First-principles data

We ran HSE06 hybrid DFT on Ni(Si) in beta-carborundum (3C polytype, charge +1, spin 1/2, about C3v symmetry, nucleus: Ni with 4 C at 1.92 to 1.93 Å, part of the defect and with the most spin) (remark: not checked against measurements) and found that its C_Q(⁶¹Ni) is -42.1 MHz and its EFG asymmetry (V_xx − V_yy)/V_zz is 0.00.
We ran r2SCAN on r2SCAN+rVV10 geometries on the reaction Si-Si + CH3OH → Si-OCH3 + H-Si of one molecule with one Si-Si bond in amorphous SiC:H dielectric whose H atomic fraction is 42% (represented by Si40C44H60) (one typical site, d(Si–Si) = 2.47 Å, attacked Si bound to 3 C + 1 Si, leaving Si to 3 C + 1 Si, ∠(attacked–leaving–neighbor) = 101°, 110°, 119°) (remark: not checked against measurements; the glass is a bond-switching model) and found that its energy of the unreacted molecule adjacent to the bond vs. the isolated molecule and guest-free glass is 2.40 eV.